First-principles data

[HSE06 (relaxed in HSE06)] N_O in amorphous In-Ga-Zn-O (In:Ga:Zn = 10:1:1), O site, first-shell In at 2.15, 2.15, 2.21 and 2.21 Å in the undefected cell (remark: a learned potential made the glass; not checked against measurements, and a related check on crystals missed; one site in one model): reaction energy of filling the O vacancy (negative if favourable) (from ½N2, charge 0 when empty and -1 when filled, Fermi level at the conduction band minimum) = 0.14 eV, reaction energy of filling the O vacancy (negative if favourable) (from ½N2, charge +2 when empty and -1 when filled, Fermi level at the conduction band minimum) = -0.22 eV
[HSE06] F_O in amorphous In-Ga-Zn-O (In:Ga:Zn = 2:1:1), O site originally coordinated by two Ga at 1.83 and 1.84 Å and one Zn at 2.03 Å (remark: a learned potential made the glass; not checked against measurements; one site in one model): reaction energy of filling the O vacancy (negative if favourable) (from ½F2, charge 0 when empty and +1 when filled, Fermi level at the conduction band minimum) = -4.60 eV, reaction energy of filling the O vacancy (negative if favourable) (from ½F2, charge +2 when empty and +1 when filled, Fermi level at the conduction band minimum) = -3.81 eV
[r2SCAN] Cl_O in amorphous In-Ga-Zn-O (In:Ga:Zn = 3:2:1), O site, original bond lengths 1.97 Å (Ga) and 2.12, 2.19, 2.22 Å (In) (remark: a learned potential made the glass; not checked against measurements; one site in one model): reaction energy of filling the O vacancy (negative if favourable) (from ½Cl2, charge 0 when empty and +1 when filled, Fermi level at the conduction band minimum) = -1.97 eV, reaction energy of filling the O vacancy (negative if favourable) (from ½Cl2, charge +2 when empty and +1 when filled, Fermi level at the conduction band minimum) = -1.49 eV
[HSE06] N-doped amorphous In-Ga-O (one N_O, In:Ga = 1:2), O site originally coordinated by two Ga at 1.94 and 1.97 Å and one In at 2.19 Å (remark: a learned potential made the glass; not checked against measurements, and a related check on crystals missed; one site in one model): reaction energy of filling the O vacancy (negative if favourable) (from ½N2, charge 0 when empty and -1 when filled, Fermi level at the conduction band minimum) = 0.22 eV, reaction energy of filling the O vacancy (negative if favourable) (from ½N2, charge +2 when empty and -1 when filled, Fermi level at the conduction band minimum) = 0.95 eV